Compound & Symmetry & Functional & Remark & Calculated band gap E$_{g}$ [eV] \\
\hline
monoclinic KCuHfTeSe$_{2}$ & P2$_{1}$/m, no. 11 & r2SCAN+rVV10 & - & 0.0 \\
orthorhombic Sc$_{6}$Ru$_{5}$Pt & Cmmm, no. 65 & DFT (r2SCAN) & - & 0.0 \\
IrSe2F & C2/m & hybrid DFT (HSE06) & - & 1.1 \\
monoclinic Co$_{3}$(AsO$_{4}$)$_{2}$ & P2$_{1}$/c, no. 14 & r2SCAN+U & - & 2.7 \\
trigonal K$_{2}$SnAs$_{2}$Se$_{6}$ & P$\bar{3}$, no. 147 & hybrid DFT (HSE06) & - & 1.3 \\
cubic Ti$_{2}$MnCu & Fm$\bar{3}$m, no. 225 & DFT (r2SCAN) & - & 0.0 \\
Rb2HgBr & Cmcm & hybrid DFT (HSE06) & - & 0.0 \\
monoclinic AgMn(PO$_{4}$)$_{2}$ & C2/m, no. 12 & hybrid DFT (HSE06) & - & 1.8 \\
rhombohedral Mn$_{2}$Cm$_{3}$Sb$_{3}$O$_{14}$ & R$\bar{3}$m, no. 166 & hybrid DFT (HSE06) & - & 2.2 \\
tetragonal Ra$_{2}$LaAmO$_{6}$ & I4/m, no. 87 & hybrid DFT (HSE06) & - & 3.3 \\
Rb3Sm2ErTe6 & C2/m & hybrid DFT (HSE06) & 4f levels left out & 1.9 \\
Na3Li3CoF8 & C2/m & hybrid DFT (HSE06) & - & 5.0 \\
monoclinic LaMoN$_{3}$ & C2/c, no. 15 & hybrid DFT (HSE06) & - & 3.1 \\
orthorhombic Sr$_{3}$Pd$_{3}$Ga$_{2}$ & Cmcm, no. 63 & DFT (r2SCAN) & - & 0.0 \\
tetragonal ScCoRh$_{2}$C & P4/mmm, no. 123 & hybrid DFT (HSE06) & - & 0.0 \\
trigonal Ca$_{6}$N$_{3}$Br$_{2}$F & P$\bar{3}$m1, no. 164 & hybrid DFT (HSE06) & - & 3.3 \\